Computed values

- Al₂BeN₄Si (space group I4̄2m): r2SCAN+rVV10 with independent particles and HSE06's gap, at 589 nm birefringence at 589 nm, if that lies below the direct gap 0.003, refractive index at 589 nm, if that lies below the direct gap 2.05
- O₂SSc₂ (space group P6₃/mmc): r2SCAN with independent particles and HSE06's gap, at 589 nm birefringence at 589 nm, if that lies below the direct gap 0.035, refractive index at 589 nm, if that lies below the direct gap 2.45
- Ba₃MnO₉Ta₂ (space group P3̄m1): r2SCAN with independent particles and HSE06's gap, at 589 nm birefringence at 589 nm, if that lies below the direct gap 0.014, refractive index at 589 nm, if that lies below the direct gap 2.07
- Br₆SbTl₃ (space group P2₁/c): r2SCAN with independent particles and HSE06's gap, at 589 nm birefringence at 589 nm, if that lies below the direct gap 0.116, refractive index at 589 nm, if that lies below the direct gap 2.50
- Ba₃O₉W₂ (space group R3̄c): r2SCAN with independent particles and HSE06's gap, at 589 nm birefringence at 589 nm, if that lies below the direct gap 0.111, refractive index at 589 nm, if that lies below the direct gap 2.06
- SrGe2O5 (space group Pbam): r2SCAN with independent particles and HSE06's gap, at 589 nm birefringence at 589 nm, if that lies below the direct gap 0.071, refractive index at 589 nm, if that lies below the direct gap 1.89
- Ge₂KO₆Y (space group C2/c): r2SCAN with independent particles and HSE06's gap, at 589 nm birefringence at 589 nm, if that lies below the direct gap 0.037, refractive index at 589 nm, if that lies below the direct gap 1.74
- O₂₅PTa₉ (space group I4̄): r2SCAN with independent particles and HSE06's gap, at 589 nm birefringence at 589 nm, if that lies below the direct gap 0.052, refractive index at 589 nm, if that lies below the direct gap 2.09
- ordered Mg₀.₅Zn₀.₅O (space group P3m1): r2SCAN with independent particles and HSE06's gap, at 589 nm birefringence at 589 nm, if that lies below the direct gap 0.002, refractive index at 589 nm, if that lies below the direct gap 1.81
- HgMg₂Te₃ (space group Cc): r2SCAN with independent particles and G0W0's gap, at 589 nm birefringence at 589 nm, if that lies below the direct gap 0.053, refractive index at 589 nm, if that lies below the direct gap 2.71
- F₆In₂Mn (space group P1̄): r2SCAN+rVV10 with independent particles and HSE06's gap, at 589 nm birefringence at 589 nm, if that lies below the direct gap 0.178, refractive index at 589 nm, if that lies below the direct gap 1.76
- GeNb₂O₆ (space group C2/c): r2SCAN with independent particles and G0W0's gap, at 589 nm birefringence at 589 nm, if that lies below the direct gap 0.231, refractive index at 589 nm, if that lies below the direct gap 2.43